Compound & Space group & System & Functional & Remark & Distance from the Br atom to its nearest neighbour, Cu (charge +1) [Å] & Displacement of the Br atom from the lattice site (charge +1) [Å] & Distance from the Br atom to its nearest neighbour, Cu (charge 0) [Å] & Displacement of the Br atom from the lattice site (charge 0) [Å] \\
\hline
dicopper oxide & Pn$\bar{3}$m, cubic & substitutional Br on the O site (BrO) & DD-RSH-CAM & this charge state isn't settled & 2.31 & 0.50 & 2.35 & 1.07 \\